the F_O defect in a-In-Ga-Zn-O with a cation ratio of In:Ga:Zn = 4:2:3 (O site, d(In–O) = 2.05, 2.10, 2.11 Å in the defect-free cell) was studied in r²SCAN (remark: a learned potential made the glass; not checked against measurements; one site in one model), where its reaction energy for filling the oxygen vacancy with ½F2 (charge state 0 → +1, Fermi level at the CBM, negative if favorable) equals -4.62 eV and its reaction energy for filling the oxygen vacancy with ½F2 (charge state +2 → +1, Fermi level at the CBM, negative if favorable) equals -4.56 eV. Within r²SCAN, N on O's site in amorphous In-Ga-Zn oxide (In:Ga:Zn = 1:1:2) (at an O site originally bonded to Zn at 1.92 Å, Zn at 1.95 Å, In at 2.11 Å) (remark: a learned potential made the glass; not checked against measurements, and a related check on crystals missed; one site in one model) is found to have a reaction energy for filling the oxygen vacancy with ½N2 (charge state 0 → -1, Fermi level at the CBM, negative if favorable) of 0.83 eV and a reaction energy for filling the oxygen vacancy with ½N2 (charge state +2 → -1, Fermi level at the CBM, negative if favorable) of 0.90 eV. Within r²SCAN, the N_O defect in amorphous In2O3 (mean across sites) (remark: a learned potential made the glass; not checked against measurements, and a related check on crystals missed; the sites that gave a value needn't be typical) is found to have a reaction energy for filling the oxygen vacancy with ½N2 (charge state 0 → -1, Fermi level at the CBM, negative if favorable) of 1.12 eV and a reaction energy for filling the oxygen vacancy with ½N2 (charge state +2 → -1, Fermi level at the CBM, negative if favorable) of 2.47 eV. the N_O defect in a-In-Ga-Zn-O with a cation ratio of In:Ga:Zn = 3:1:2 (oxygen position formerly bound to one gallium (1.95 Å) and three indium atoms (2.08, 2.19, 2.27 Å)) was studied in HISS (remark: a learned potential made the glass; not checked against measurements, and a related check on crystals missed; one site in one model), where its reaction energy for filling the oxygen vacancy with ½N2 (charge state 0 → -1, Fermi level at the CBM, negative if favorable) equals 0.33 eV and its reaction energy for filling the oxygen vacancy with ½N2 (charge state +2 → -1, Fermi level at the CBM, negative if favorable) equals -1.82 eV.